According to DFT-r2SCAN, strontium cerium zinc nitride (SrCe2ZnN4) (Cmcm) has an average Bader volume per Sr atom of 18.2 Å³, an average Bader volume per Ce atom of 16.5 Å³, an average Bader volume per Zn atom of 10.7 Å³ and an average Bader volume per N atom of 15.7 Å³.